r²SCAN run on orthorhombic Ru3Nb2Mn3 [Cmmm, no. 65] finished: electronic density of states near the Fermi level (within about 0.2 eV) = 0.683 states/eV per atom, spin polarization P close to the Fermi level = 9.31 %, largest atomic spin magnetic moment = 3.771 Bohr magnetons